Within DFT-PBEsol, Hf5Zr3In2Bi2 (Imm2) is found to have a formation enthalpy of -0.2 eV per atom.
Within DFT-PBEsol, orthorhombic Co1 Fe4 (Fmmm) is found to have a formation enthalpy of 0.0 eV per atom.
tetragonal Ag1 Al2 Zr2 (P4/mbm) was studied in hybrid DFT (HSE06) (remark: doubtful: it includes the strain energy of another functional's geometry), where its formation enthalpy equals -0.4 eV per atom.
trigonal Ag1 Al6 Cu2 Ni1 (P3m1) was studied in PET-OMat-S (machine-learned potential), where its formation enthalpy equals -0.2 eV per atom.
Within SCAN+rVV10, tetragonal Ba4 Ga1 (I4/m) (remark: doubtful: it includes the strain energy of another functional's geometry) is found to have a formation enthalpy of -0.2 eV per atom.
Within OFR2, hexagonal Al3 Cu1 Mo1 Nb1 (P6_3mc) (remark: doubtful: it includes the strain energy of another functional's geometry) is found to have a formation enthalpy of -0.3 eV per atom.
orthorhombic Ca1 Cu2 O4 (Pmna) was studied in DFT-PBEsol, where its formation enthalpy equals -1.3 eV per atom.
monoclinic At8 Cd1 Sn3 (Pm) was studied in rVV10, where its formation enthalpy equals -0.6 eV per atom.
Within MACE-MPA-0 (machine-learned potential), orthorhombic O1 S1 Sn1 (Imma) is found to have a formation enthalpy of -0.9 eV per atom.
InGa3Se4Te2 (Cm) was studied in DFT-PBEsol, where its formation enthalpy equals -0.4 eV per atom.
Within hybrid DFT (HSE06), trigonal Cs4 O6 S1 Se1 (P3m1) is found to have a formation enthalpy of -1.6 eV per atom.
monoclinic Al1 Ca1 Ga1 Mg5 (C2/c) was studied in BEEF-vdW (remark: doubtful: it includes the strain energy of another functional's geometry), where its formation enthalpy equals -0.1 eV per atom.
Within mBEEF, MoWPt4 (Pmmn) (remark: doubtful: it includes the strain energy of another functional's geometry) is found to have a formation enthalpy of -0.4 eV per atom.
Within SevenNet-0 (machine-learned potential), cubic Ag1 Sb1 Sn1 (F-43m) is found to have a formation enthalpy of 0.0 eV per atom.
monoclinic As4 Ca3 Pd2 (C2/m) was studied in DFT (LDA) (remark: doubtful: it includes the strain energy of another functional's geometry), where its formation enthalpy equals -0.9 eV per atom.
Within MACE-MPA-0 (machine-learned potential), monoclinic Ac1 Bi1 K2 Te4 (P2/m) is found to have a formation enthalpy of -1.1 eV per atom.
Within vdW-DF-cx, orthorhombic Co2 Sc1 Zn1 (Cmcm) (remark: doubtful: it includes the strain energy of another functional's geometry) is found to have a formation enthalpy of -0.3 eV per atom.
Within PET-OMat-S (machine-learned potential), Fe2Pd3Ni7 (Cmmm) is found to have a formation enthalpy of 0.0 eV per atom.
TaMoN (R3m) was studied in r2SCAN+SOC (remark: doubtful: it includes the strain energy of another functional's geometry), where its formation enthalpy equals -0.6 eV per atom.
Within DFT (r2SCAN), AuCu8 (I4/mmm) is found to have a formation enthalpy of 0.0 eV per atom.
monoclinic Co3 Fe1 Pt1 (P2_1/m) was studied in PET-OMat-S (machine-learned potential), where its formation enthalpy equals 0.0 eV per atom.
tetragonal Ag4 Cu4 Rh1 (I4/mmm) was studied in DFT-PBEsol, where its formation enthalpy equals 0.1 eV per atom.
monoclinic Sn1 Te4 Y4 (C2/m) was studied in hybrid DFT (HSE06) (remark: doubtful: it includes the strain energy of another functional's geometry), where its formation enthalpy equals -1.5 eV per atom.
Within vdW-DF3-opt2, monoclinic As4 La3 Sc1 Te4 (Pm) (remark: doubtful: it includes the strain energy of another functional's geometry) is found to have a formation enthalpy of -1.2 eV per atom.
Within DFT (r2SCAN), rhombohedral Ag1 La3 Pd2 (R-3c) is found to have a formation enthalpy of -0.6 eV per atom.
Within DFT (LDA), tetragonal Ir1 Rh8 (I4/mmm) (remark: doubtful: it includes the strain energy of another functional's geometry) is found to have a formation enthalpy of 0.0 eV per atom.
CsRbCaCl4 (I4mm) was studied in DFT-PBEsol, where its formation enthalpy equals -2.2 eV per atom.
Within optB88-vdW, monoclinic La1 Si4 Y3 (Cm) (remark: doubtful: it includes the strain energy of another functional's geometry) is found to have a formation enthalpy of -0.8 eV per atom.
MoCo2Ni (I-4m2) was studied in SCAN+rVV10 (remark: doubtful: it includes the strain energy of another functional's geometry), where its formation enthalpy equals 0.0 eV per atom.
tetragonal Cl5 Cs2 Ni1 (I4mm) was studied in SOGGA, where its formation enthalpy equals -1.3 eV per atom.
monoclinic In2 Se5 (C2/m) was studied in MS-PBEl (remark: doubtful: it includes the strain energy of another functional's geometry), where its formation enthalpy equals -0.3 eV per atom.
monoclinic Lu3 Si4 Y1 (Cm) was studied in BLYP (remark: doubtful: it includes the strain energy of another functional's geometry), where its formation enthalpy equals -0.6 eV per atom.